DFT-r2SCAN predicts that tetragonal Ti2CuAl [P4/mmm] has an orbital-resolved DOS at E_F for Ti 3d (eV⁻¹ per Ti atom) of 0.75, an orbital-resolved DOS at E_F for Cu 3d (eV⁻¹ per Cu atom) of 0.14 and an orbital-resolved DOS at E_F for Al 3p (eV⁻¹ per Al atom) of 0.26.
DFT-r2SCAN predicts that YSc2P3 [Immm] has an unscreened Drude ħω_p of 2.35 eV, a lowest-energy plasmon of 0.58 eV, an extent of the optically clear region above the plasmon energy of 0.26 eV, a solar energy absorption of an opaque layer of 60 %, a luminous transmittance of a 10 nm thick film of 34 % and a width of the hyperbolic frequency range of 0.00 eV.